{"formula": "cubic NaRbAu2", "sg": "Fm-3m, no. 225", "xc": "rev-vdW-DF2", "volume [Å³/atom]": 28.3}
{"formula": "tetragonal EuGa3Al", "sg": "I4mm, no. 107", "xc": "SevenNet-0 (machine-learned potential)", "remark": "without LO-TO splitting", "highest zone-center phonon frequency [cm-1]": 285}
{"formula": "GeC", "sg": "P63/mmc", "case": "at 1 GPa", "xc": "rev-vdW-DF2", "lowest optical phonon at the zone centre (negative if imaginary) [cm⁻¹]": -26.57}
{"formula": "monoclinic CoNi2Pt", "sg": "P2/m, no. 10", "xc": "optB88-vdW", "net magnetic moment [μB/atom]": 0.82}
{"formula": "tetragonal CrMoO6", "sg": "P4/mmm, no. 123", "case": "under an applied pressure of 7.5 GPa", "xc": "PET-OMat-S (machine-learned potential)", "volume [Å³/atom]": 12.8}
{"formula": "monoclinic HfTi3Si2Ge2", "sg": "Pm, no. 6", "case": "-2% uniaxial deformation along [100]", "xc": "DFT (LDA)", "density of states within about 0.2 eV of the Fermi level [states/eV per atom]": 0.284}
{"formula": "trigonal Cd3Zn5S8", "sg": "P3m1, no. 156", "xc": "DFT (PBEsol)", "lattice constant a [Å]": 3.896, "lattice constant c [Å]": 25.83, "density [g/cm³]": 4.502, "mean distance to the nearest neighbour [Å]": 2.363}
{"formula": "cubic BaCaFeH6", "sg": "F-43m, no. 216", "xc": "DFT (PBE)", "volume [Å³/atom]": 11.8}
{"formula": "tetragonal In4P2AsSb", "sg": "P-4m2, no. 115", "xc": "PBE+D4", "remark": "without LO-TO splitting", "highest zone-center phonon frequency [cm-1]": 305}
{"formula": "CdSeMoO6", "case": "two-dimensional structure, biaxial in-plane strain ε = +3%", "xc": "DFT (PBEsol)", "mean electron effective mass [m_e]": 4.99}
{"formula": "cubic CdZnIn4O8", "sg": "F-43m, no. 216", "xc": "MACE-MPA-0 (machine-learned potential)", "volume [Å³/atom]": 13.9}
{"formula": "hexagonal NaPt3Al", "sg": "P6/mmm, no. 191", "case": "+2% uniaxial deformation along [0001], cell otherwise fixed", "xc": "PET-OMAD-S (machine-learned potential)", "energy relative to the unstrained cell [meV/atom]": 5.327, "uniaxial stress, positive in tension [GPa]": 4.951}